compound  case  theory  remark  result
amorphous InGaZnO4 generated with a cooling rate of 3 K/ps  nearest metal to an H on metal at an O vacancy holding one H (charge -1; with two electrons trapped on metals)  LAK ΔSCF on r²SCAN geometries  not checked against measurements; a learned potential made the glass; most sites may ionize in a larger cell; most sites are probably less stable than at charge +1  scatter (1σ) of the core-level In 3d binding-energy shift (over 5 sites where that is In) 0.31 eV
amorphous oxide with a metal composition of In:Ga:Zn = 3:2:1  metal with a share of the trapped electrons at an O vacancy holding one H (charge -1; with two electrons trapped on metals)  HSE06 ΔSCF on r²SCAN geometries  not checked against measurements; a learned potential made the glass; most sites may ionize in a larger cell; some sites include a lasting rearrangement of the glass; most sites are probably less stable than at charge +1  scatter (1σ) of the core-level In 3d binding-energy shift (over 9 sites where that is In) 0.34 eV
amorphous In-Ga-Zn oxide (In:Ga:Zn = 3:1:2)  nearest metal to an H on metal at an O vacancy holding one H (charge +1)  r²SCAN ΔSCF  not checked against measurements; a learned potential made the glass; some sites aren't minima in HSE06; some sites include a lasting rearrangement of the glass  scatter (1σ) of the core-level In 3d binding-energy shift (over 9 sites where that is In) 0.19 eV
amorphous In2O3  nearest metal to an H on metal at an O vacancy holding two H (charge +2)  r²SCAN ΔSCF  not checked against measurements; a learned potential made the glass  scatter (1σ) of the core-level In 3d binding-energy shift (over 4 sites where that is In) 0.17 eV